{"formula": "monoclinic HfO2", "sg": "P21/c", "case": "C on O's site next to F on O's site, charge +2, spin 1/2, on the O site with 3 Hf at a mean 2.08 Å and the O site with 3 Hf at a mean 2.08 Å, about C1 symmetry, nucleus: O with 4 Hf at 2.09 to 2.23 Å, 2.68 Å from the atom with the most spin", "xc": "r2SCAN on HSE06 geometries", "remark": "in a test radical the isotropic part was over 25% off the all-electron value", "a_iso(¹⁷O) [MHz]": -6.89, "oxygen-17 anisotropic hyperfine constant b, defined by A∥ = a + 2b [MHz]": -2.33}
{"formula": "alpha-quartz SiO2", "sg": "P3221", "case": "interstitial F next to interstitial H, charge +1, spin 1/2, about C1 symmetry, nucleus: O with 2 Si at 1.60 to 1.63 Å, 2.45 Å from the atom with the most spin", "xc": "DD-PBE0 on HSE06 geometries", "remark": "HSE06, which gave the structure, may spread the hole too far", "a_iso(¹⁷O) [MHz]": -1.77, "oxygen-17 anisotropic hyperfine constant b, defined by A∥ = a + 2b [MHz]": -9.13, "eQV_zz/h at the ¹⁷O nucleus [MHz]": -5.20, "N↑ − N↓ in the atom's Voronoi cell [electrons]": 0.045}
{"formula": "IGZO (InGaZnO4)", "sg": "P2/m, No. 10", "case": "(Zn(Ga) + Zn(Ga)) complex, Ga and Zn ordered in rows, charge +1, spin 3/2, about Cs symmetry, nucleus: O with 2 Ga at 1.91 to 2.15 Å and 2 Zn at 1.98 to 2.01 Å, 4.32 Å from the atom with the most spin, mean of 2 alike", "xc": "HSE", "a_iso(¹⁷O) [MHz]": -4.13, "oxygen-17 anisotropic hyperfine constant b, defined by A∥ = a + 2b [MHz]": -4.43, "N↑ − N↓ in the atom's Voronoi cell [electrons]": 0.075, "s-orbital spin population in the atom's PAW sphere [electrons]": 0.002, "atomic p spin population ρp (PAW sphere) [electrons]": 0.069}
{"formula": "alpha-aluminum oxide", "sg": "R-3c, No. 167", "case": "Sn(Al) defect, charge 0, spin 1/2, about C3 symmetry, nucleus: O with 3 Al at 1.82 to 1.93 Å and 1 Sn at 2.07 Å, 2.07 Å from the atom with the most spin, mean of 3 alike", "xc": "r2SCAN on HSE06 geometries", "remark": "this charge is never the stable one; in a test radical the isotropic part was over 25% off the all-electron value", "a_iso(¹⁷O) [MHz]": -139, "oxygen-17 anisotropic hyperfine constant b, defined by A∥ = a + 2b [MHz]": -21.8}